r2SCAN+U+rVV10 run on HgMn2SnCl8 (space group P2/m) finished: effective mass of electrons = 1.30 m_0
hybrid DFT (HSE06) run on K3AgSe4 (space group Immm, #71) finished: computed energy band gap = 0.10 eV
DFT (r2SCAN) run on Mg3HfNi4 (space group P4/mmm, #123) finished: volume = 14.5 Å^3/atom
r2SCAN with spin–orbit coupling run on NH4AsO2 (space group P2_1/c, #14) finished: hole-band spin splitting = 0.00 meV, valence-band linear Rashba/Dresselhaus spin-splitting coefficient = 0.00 eV Å, conduction-electron spin splitting = 0.00 meV, spin-splitting strength α in the conduction band = 0.00 eV Å